4H polytype SiC(11-20), adsorbed F coverage 7.5 nm⁻² on the initially clean surface, 1.07 nm² cell by r²SCAN+rVV10 (remark: this method missed its lab check on level shifts) -> shift of the vacuum level from the unmodified surface, relative to the potential deep in the slab 1.04 eV
diamond(111), with one H on each top C atom, after replacing 13.7 H per nm² by F, 0.88 nm² cell by r²SCAN+rVV10 (remark: this method missed its lab check on level shifts) -> shift of the vacuum level from the unmodified surface, relative to the potential deep in the slab 3.71 eV
clean (110) surface of rutile-phase SnO2 following HF adsorption to a coverage of 1.6 molecules/nm², 1.29 nm² cell by rev-vdW-DF2//r²SCAN+rVV10 (remark: sensitive to the slab's thickness) -> shift of the vacuum level from the unmodified surface, relative to the potential deep in the slab 0.07 eV